First-principles data

- Si(111), with one OH on each top Si atom, after replacing 7.8 OH per nm² by Cl, 1.15 nm² cell: r2SCAN+rVV10 number of broken back bonds in the cell 0
- initially bare GaAs(110), after adsorbing 2.2 HCl per nm², 1.35 nm² cell: r2SCAN+rVV10 number of broken back bonds in the cell 0